r2SCAN gives NbCrB8 (C2/m) a mean Cr–neighbor distance (12 nearest neighbors) of 2.236 Å and a mean Nb–neighbor distance (12 nearest neighbors) of 2.282 Å.